When a Ga atom (with a share of the trapped electrons; neighbours O at 1.87, 1.93 and 2.01 Å; nearest metal In at 2.56 Å; 3.28 Å from the defect) at interstitial H (charge -1; as a hydroxyl; nearest metals In at 2.4 Å, Ga at 2.5 Å, Ga at 2.7 Å, In at 2.8 Å and In at 2.8 Å) in amorphous phase of In-Ga-Zn-O with 1:4:1 cation stoichiometry is calculated with LAK ΔSCF on r2SCAN geometries (remark: not checked against measurements; a learned potential made the glass; metals trap two of the electrons, and in HSE06 such forms are almost never as stable as charge +1; includes a lasting rearrangement of the glass; without the cell's charged background, about 0.2 eV higher per unit of positive charge), the Ga 2p BE shift vs. mean Ga BE of the defect-free film is -0.45 eV.
When an ordered monolayer of the carboxylic acid C9H18O2 (R-COOH → RCOO* + ½ H2, R = octyl) on unmodified titanium (0001) (grafting density 3.85 molecules/nm², 2 per simulation cell) is calculated with BEEF-vdW on rev-vdW-DF2 geometries (remark: not checked against measurements; r2SCAN+rVV10's magnetism here may be an artefact; a carboxylate has bent over, and binds through its carbon too; without spin, though the layer may be magnetic), the average reaction energy per adsorbate (uncoated surface and gas as reference, negative = favourable) is -4.88 eV.
When the conversion of one adsorbed H2O2 to 2 adsorbed OH species on the rhodium (111) surface precovered by CH2CHCH2 at an areal density of 3.0 per nm² (1.01 nm² of surface per periodic cell) is calculated with harmonic transition-state theory on RPBE//rev-vdW-DF2 (remark: the reactant is unbound in this method, so this means little), the log10 k_fwd (s⁻¹) at 200 °C is 12.7, the log10 k_fwd (s⁻¹) at 300 °C is 12.8 and the log10 k_fwd (s⁻¹) at 400 °C is 12.9.
We ran HSE06//r2SCAN+rVV10 on a rearranged form of fluorinated α-Al2O3(1-102), with terminal F and bridging F, after replacing 0.8 O per nm² by 2 F each (simulation cell with a 1.22 nm² cross-section parallel to the surface) (remark: a rebuilt layer, which a real surface needn't reach) and found that its HOMO level of the slab's upper half relative to vacuum is -10.12 eV and its LUMO level of the upper half of the slab relative to vacuum is -2.88 eV.
We ran PBEsol ΔSCF on r2SCAN+rVV10 geometries on a Br atom (no bond to the surface; accepting 5 H bonds from N) of reacted HBr (split into Br (with no bond to the surface) and H (on N)) on GaN(10-10), with one NH2 on each top Ga and one H on each top N (coverage 1.01 per nm²) (remark: not checked against measurements; other products may be lower) and found that its Br 3d5/2 binding energy minus that of Br bonded to H in gaseous HBr is -5.41 eV.
When SiH3CH3* → CH3* + SiH3* on silicon-terminated C54-TiSi2(111) with 17.6 preadsorbed Ti/nm² (1.36 nm² of surface per periodic cell) is calculated with RPBE//rev-vdW-DF2 (remark: not checked against measurements; the program warned about an electronic state; an adsorbed state may be short-lived; it may split as it lands), the reaction energy for separately adsorbed reactants and products is -0.44 eV.
We ran harmonic transition-state theory on rev-vdW-DF2 on RuF5* → RuF4* + F* on a RuSi(110) slab (CsCl type, Ru/Si-terminated) with a preadsorbed H coverage of 10.3 nm⁻² (0.97 nm² of surface per periodic cell) (remark: this method missed its lab check on clean surfaces' barriers; the barrier may be far too high, as the path may not begin at the reactant's lowest pose; the layer rearranges into a higher form than its reference, and a lower one may exist; the barrier may be far too high, as the top wasn't joined to the reactant; no saddle, as the path falls straight to the products; may be too fast, as any rise to the separated fragments isn't counted) and found that its decadic logarithm of the reactive sticking coefficient at 300 °C in the absence of blocking by the layer is 0.0.
When an O atom (bonded to 2 Ga and 2 Zn at 1.89 to 2.12 Å) in amorphous Ga-Zn oxide (Ga:Zn = 1:5) (defect-free, quenched sample 3) is calculated with r2SCAN with semicore states (remark: such values missed their lab check; a learned potential made the glass; the sign means little, as η is near 1), the NQCC C_Q for ¹⁷O is 2.18 MHz.